r2SCAN+rVV10 run on Y3Sc2AlN6 (C2/m), (010) surface, 14.7 Å film finished: surface energy per unit area = 2.63 J/m^2
DFT-PBEsol run on La2Pd6B (R-3m), (0001) surface, 15.4 Å film finished: surface energy per unit area = 1.01 J/m^2